Simulation summary

* InGa<sub>3</sub>Al<sub>2</sub>N<sub>6</sub> (Cm), [010] axis strained by +2%, remaining dimensions unchanged: GGA-PBEsol harmonic mean of the directional hole effective masses 0.506 m0, ΔE vs. the undeformed cell 4.426 meV/atom, uniaxial stress (+ tensile, − compressive) 6.169 GPa
* AlSb (Pa-3): LAK harmonic mean of the directional hole effective masses 0.116 m0; vs expt.: AlSb (F-43m): hole mass = 0.4 m_e
* Sr<sub>2</sub>HfSnO<sub>6</sub> (C2/m), at 4 GPa: GGA-PBE (remark: doubtful) harmonic mean of the directional hole effective masses 2.103 m0
* ordered Si<sub>0.5</sub>Ge<sub>0.5</sub> (Imm2), (010) biaxial strain, ε = +1%: r²SCAN harmonic mean of the directional hole effective masses 0.154 m0
* YAlS<sub>3</sub> (R-3c): GGA-PBEsol harmonic mean of the directional hole effective masses 0.439 m0
* Al4P3As (P-4m2): GGA-PBEsol harmonic mean of the directional hole effective masses 0.324 m0
* ordered WS<sub>0.75</sub>Se<sub>1.25</sub> (P3m1), [0001] axis strained by +2.25%, remaining dimensions unchanged: DFT-LDA harmonic mean of the directional hole effective masses 0.769 m0
* TaNO (C2/m), [100] axis strained uniaxially by -0.8%: GGA-PBEsol (remark: doubtful) harmonic mean of the directional hole effective masses 1.062 m0
* TaNbS<sub>5</sub> (Pmn2<sub>1</sub>): MS2 harmonic mean of the directional hole effective masses 1.019 m0
* Hf<sub>3</sub>S<sub>4</sub>Se<sub>2</sub>, 2D form, +1.5% in-plane biaxial strain: r²SCAN harmonic mean of the directional hole effective masses 0.247 m0, ΔE vs. the undeformed cell 5.060 meV/atom, average in-plane stress σ<sub>2D</sub> (+ tensile, − compressive) 1.418 N/m
* SrPbAsI (R3m): rev-vdW-DF2 harmonic mean of the directional hole effective masses 0.642 m0
* ordered MoS<sub>0.5</sub>Se<sub>1.5</sub> (P-3m1), +1.5% (0001) biaxial strain, out-of-plane dimension fixed: GFN1-xTB (tight binding) (remark: doubtful: it relaxed to a cell whose proportions differ from the given one's by over 8%) harmonic mean of the directional hole effective masses 1.130 m0, ΔE vs. the undeformed cell 4.441 meV/atom, average in-plane normal stress (+ tensile, − compressive) 2.342 GPa